Computed values

Formula & Symmetry & Case & Theory & Remark & Result \\
\hline
PtNiSi$_{2}$ & Pmc2$_{1}$ & +4.5% shear deformation between [100] and [010] & PET-OMAD-S (machine-learned potential) & - & ΔE vs. the undeformed cell 8.383 meV atom⁻¹; σ$_{shear}$ 4.460 GPa \\
otavite (CdCO3) & R-3c & +1.5% biaxial strain in the (10-10) plane, other dimensions held & PBEsol & doubtful & m$_{h}$* (harmonic average over directions) 1.727 m_e \\
Bi$_{5}$SbSe$_{6}$ & P3m1 & in the Bi$_{5}$SbTe$_{6}$ lattice & PBE+D3(BJ) & - & mean NN distance 2.969 Å; mean first-shell distance ⟨R⟩ for the Se site 3.071 Å \\
T2-Mo$_{5}$B$_{2}$Si & - & under 7.5 GPa & PBEsol & - & average DOS within approximately ±0.4 eV of the Fermi level 0.603 states/eV per atom \\
Zr$_{2}$Ge$_{2}$SeS & P4mm & - & PET-OMAD-S (machine-learned potential) & - & Voigt–Reuss–Hill shear modulus 68.81 GPa; Hill Young's modulus E$_{H}$ 172.1 GPa; elastic stiffness coefficient c$_{11}$ 194.7 GPa; elastic stiffness coefficient c$_{12}$ 90.01 GPa; elastic stiffness coefficient c$_{13}$ 67.39 GPa; elastic stiffness coefficient c$_{33}$ 195.6 GPa \\
In$_{3}$Ga$_{2}$P$_{3}$As$_{2}$ & Imm2 & +1% (001) biaxial strain & PBEsol & - & theoretical E$_{g}$ (direct) 0.264 eV \\
CrMnTe2 & Pnnm & +0.75% biaxial strain in the (001) plane & LDA & - & average DOS within approximately ±0.2 eV of the Fermi level 0.796 states/eV per atom; largest local spin magnetic moment μ$_{spin}$ 2.936 Bohr magnetons; ΔE vs. the undeformed cell 0.560 meV atom⁻¹; mean in-plane stress σ$_{∥}$ (positive = tensile) 0.824 GPa \\
TaNbO$_{5}$ & I4mm & - & LDA & doubtful: it includes the strain energy of another functional's geometry & E$_{form}$ -2.91 eV per atom \\